First-principles data

Calculations on K2SrCd2S4 (C2/m) with DFT-HSE06 yield a mean distance from the Cd site to its 4 nearest neighbours of 2.579 Å.